## Co2Ag2Cu (I4mm, tetragonal)
HSE03 results
density of states within about 0.2 eV of the Fermi level: 0.256 states/eV per atom
spin polarisation near the Fermi level: -16.20 %
largest spin moment on one atom: 2.111 μB